Calculated properties

α-Ga2O3 in R-3c, #167, Mn dopant on a Ga site | hybrid DFT (HSE06) (remark: this method missed its lab check on levels) | emission width at 300 K (hole capture at charge 0): 0.72 eV
isolated neutral Al–Pb diatomic system, lowest electronic state found, relative to the separate atoms | scalar-relativistic Hartree-Fock (remark: not checked against measurements; lacks spin-orbit coupling, which matters here) | interaction energy (1.6 Å apart): 13.26 eV | interaction energy (1.8 Å apart): 6.195 eV | interaction energy (2 Å apart): 2.383 eV | interaction energy (2.2 Å apart): 0.244 eV | interaction energy (2.4 Å apart): -0.771 eV
SiO2 with an amorphous structure, one CO2 molecule | rev-vdW-DF2 on r2SCAN+rVV10 geometries (remark: not checked against measurements; a learned potential made the glass) | solution energy at the lowest site (from the free gas, negative if bound, median over 5 cells): -0.41 eV
clean Si(001)-2×1 with a single Sn atom at the nearest non-bonded equivalent surface site, reaction PH3(g) → PH2* + H* (dissociative adsorption) at the two atoms of one dimer (bare Si and bare Si), 2.36 nm² cell | rev-vdW-DF2//r2SCAN+rVV10 (remark: not checked against measurements; the adsorbed state is at another site) | adsorption energy before reaction (negative if bound): -1.24 eV
RuCpEt(CO)2 adsorbed on Si(100)-(2×1), with one H on each dimer atom, coverage 0.85 per nm², intact | RPBE-D3//r2SCAN+rVV10 (remark: not checked against measurements) | adsorption energy (negative if bound): -0.47 eV
fragmentation of gaseous GeH2(NH2)⁺ to GeH(NH2)⁺ and a neutral H atom | ωB97M-V//ωB97X-D3(BJ) (remark: not checked against measurements) | dissociation energy at 0 K: 3.53 eV
amorphous InGaZnO4 of low density (4.75 g/cm³), O atom (neighbours Ga at 1.86 Å (which has 4 O), Ga at 1.86 Å (4 O), Zn at 2.03 Å (4 O)), defect-free, quenched sample 3 | DFT (r2SCAN) (remark: not checked against measurements; a learned potential made the glass) | initial-state O 1s binding-energy shift (relative to its element's mean in the defect-free film): 0.02 eV
Pbcn Hf0.5Zr0.5O2 (010) slab in vacuum (6 cation layers), indexed on a 4.9 × 5.7 × 5.2 Å cell, Hf and Zr in alternate planes, with 1 H2O taken up on each face per 26 Å² cell | HSE06 on r2SCAN+rVV10 geometries (remark: not checked against measurements) | energy of the crystal that it was cut from relative to the bulk monoclinic (P21/c) phase: 84.1 meV per cation